First-principles data

According to LDA, a nanosheet of r-boron nitride [R3m] (5-layer slab) (remark: doubtful) has an electron affinity of 1.81 eV. Measurements on BN (cubic, F-43m) find an electron affinity of -0.3 eV.
At the MACE-MPA-0 (machine-learned potential) level, the (10-10) surface of MnBi [P63/mmc] (11.2 Å film) shows a surface energy of 0.72 J/m².